First-principles data

r2SCAN predicts that Mg2Cd3Se3Te2 in Cm has a length of lattice vector a of 7.654 Å, a b-axis lattice constant of 4.419 Å and a lattice parameter c of 18.16 Å.